Formula & Case & Functional & Remark & Result \\
\hline
amorphous phase of CaMgSi$_2$O$_6$ & reaction Mg-O + H2O → Mg-OH + H-O of one molecule with one Mg-O bond, at one 1.91 Å bond picked as typical, with the attacked Mg bonded to 4 O, and the leaving O to 1 Si, 1 Mg and 1 Ca at angles of 98° and 142° to the bond & r2SCAN on r2SCAN+rVV10 geometries & not checked against measurements; a learned potential made the glass; other bonds change too; the search is unsure in glasses with a metal & energy of the pre-reaction complex relative to the gas-phase molecule and the bare glass 0.19 eV \\
H-passivated Si(001)-2×1, except at the reaction site, with a single Ga atom in the closest non-bonded top-layer site of the same type & reaction Cl* + H* → HCl(g) (recombinative desorption) at neighbouring atoms of two dimers in one row (Si-Cl and Si-H), Ga not H-terminated, 2.36 nm² slab cell & rev-vdW-DF2//r2SCAN+rVV10 & not checked against measurements & reaction energy to the separated products 3.09 eV \\